GGA-PBEsol gives TiZrHfN3 (P2/m) a DOS within ~0.4 eV of EF of 0.341 states/eV per atom.
r²SCAN gives NbRb3Se3Te (Cc) a cell volume per atom of 38.3 A^3/atom.
PBEsol+DMFT gives CrBaS2O8 (R-3) a long-time d-shell moment in the paramagnet (maximum over sites) of 3.900 Bohr magnetons and a max. instantaneous d moment of 3.937 Bohr magnetons.
GGA-PBEsol predicts that Sn3TiS8 (R-3m) (under biaxial strain of -1% in the (11-20) plane) has an elastic strain energy of 1.507 meV atom⁻¹ and a ⟨σ∥⟩ (tension positive) of -0.907 GPa.
rSCAN predicts that Cs3Cl2Br (P-6m2) (under uniaxial strain of +0.8% in the [0001] direction) has a CBM effective mass of 0.41 m_0.
r²SCAN gives GaAl5N5As (P1) a heat of formation of -1.07 eV/atom.
HSE06+D3 gives Na2H16SO12 (P-1) a longest Na–X distance (X = first-shell neighbor) of 2.597 Å.
r2SCAN+D3(BJ) predicts that trifluoromethyl iodide (Cmc21) has a cell volume per atom of 19.4 A^3/atom.
r²SCAN gives Ni4Co3Hf2 (C2/m) (under biaxial strain of -0.8% in the (010) plane) a magnetic moment per atom of 0.48 μB per atom.
GGA-PBEsol gives germanium(IV) selenide (I-42d) (under biaxial strain of -0.5% in the (110) plane) an elastic strain energy of 0.150 meV atom⁻¹ and a ⟨σ∥⟩ (tension positive) of -0.180 GPa.
DFT-LDA gives Al2NbW3N2 (P3m1) a DOS within ~0.2 eV of EF of 0.683 states/eV per atom.
TASK gives Au2Ag2In (C2/c) a DOS within ~0.2 eV of EF of 0.287 states/eV per atom.
GGA-PBEsol gives TiPt (P4/mmm) a calculated band gap of 0.00 eV.
GGA-PBEsol predicts that Cu5Ag3 (P2/m) (under biaxial strain of +1.5% in the (001) plane) has a calculated band gap of 0.00 eV.
HSE predicts that CoCdF5 (Immm) (spin-paired calculation) (remark: doubtful: two programs disagree under PBEsol) has an E − E(FM start) of 621.3 meV per Co atom.
PET-OMat-S (machine-learned potential) gives Tl2PdIr2FeTi2 (P-4m2) (constrained to the Ti2FeIr2PdAl2 lattice) an elastic modulus C11 of 409.7 GPa, an elastic modulus C12 of 208.5 GPa, an elastic modulus C13 of 349.6 GPa, an elastic modulus C33 of 315.5 GPa and an elastic modulus C44 of 133.0 GPa.
PET-OMat-S (machine-learned potential) predicts that In2Cr5Ti (P-4m2) has a lowest q = 0 optical phonon frequency ν_opt (minus sign if imaginary) of 75.67 cm⁻¹.
r2SCAN+SOC gives Cd3Ti5 (Cmmm) a DOS within ~0.2 eV of EF of 1.081 states/eV per atom.
PBEsol+DMFT gives VBiCl6 (R-3) a long-time d-shell moment in the paramagnet (maximum over sites) of 2.014 Bohr magnetons and a max. instantaneous d moment of 2.241 Bohr magnetons.
vdW-DF predicts that TlFeSe2 (C2/m) (remark: not the ground state; doubtful) has a DOS within ~0.2 eV of EF of 0.665 states/eV per atom.
RPA@r2SCAN gives Ir3Te2 (R32) a heat of formation of 0.22 eV/atom.
DFT-LDA gives Cs2SrS2O8 (R-3m) (remark: doubtful: it includes the strain energy of another functional's geometry) a heat of formation of -2.39 eV/atom.
DFT-LDA gives BaAl2ZrO6 (R32) (remark: doubtful: it includes the strain energy of another functional's geometry) a heat of formation of -3.28 eV/atom.
rev-vdW-DF2 predicts that Li2TeCl6 (P-31m) (under uniaxial strain of +1.5% in the [1-100] direction) has a calculated lowest direct bandgap of 2.601 eV.